Simulation summary

r²SCAN+D3(BJ) predicts that a free-standing 2D crystal of InGaSe$_3$ (space group P2$_1$/m) (2L) has a computed lowest direct bandgap of 1.688 eV.
PBEsol gives Ca$_2$SiO$_4$ (space group C2/c) a computed lowest direct bandgap of 4.622 eV.
HSE06 predicts that SrGeF$_6$ (1 1 0) (space group Fm$\bar{3}$m) (thickness t = 11.9 Å) has a computed lowest direct bandgap of 7.058 eV.
PBEsol predicts that the (010) surface of Ag2PdF4 (space group P21/c) (8.7 Å film) has a computed lowest direct bandgap of 1.399 eV.
LAK predicts that PbSn$_2$S$_2$Se (space group Cmc2$_1$) has a computed lowest direct bandgap of 1.198 eV.
HSE06 predicts that InBi (11$\bar{2}$0) (space group P6$_3$mc) (thickness t = 7.1 Å) has a computed lowest direct bandgap of 1.100 eV.
HSE12s predicts that Na$_2$CrO$_4$ (1 0 0) (space group I$\bar{4}$2m) (thickness t = 13.8 Å) has a computed lowest direct bandgap of 4.564 eV.
r²SCAN+D3(BJ)-ATM predicts that the (11-20) surface of BaZn2Sb2 (space group P-3m1) (6.8 Å film) has a computed lowest direct bandgap of 0.959 eV.
HSEsol gives a sheet of HgGaTeI (space group P3m1) (1 layer) a computed lowest direct bandgap of 2.415 eV and an orientationally averaged effective hole mass (harmonic average) of 2.898 mₑ.
HSE06 gives CaCu$_4$P$_2$ (0 0 1) (space group P4$_2$/mnm) (thickness t = 3.7 Å) a computed lowest direct bandgap of 1.269 eV.
HISS+SOC gives Cs$_2$CuAuBr$_6$ (1 0 0) (space group I4/mmm) (thickness t = 3.8 Å) a computed lowest direct bandgap of 2.020 eV.
HSE12 gives CsSrSbBr$_6$ (11$\bar{2}$0) (space group P312) (thickness t = 3.8 Å) (remark: doubtful: the cells may differ in a second way, such as a distortion that only some of them made, so their differences needn't come from the stated change) a computed lowest direct bandgap of 3.266 eV.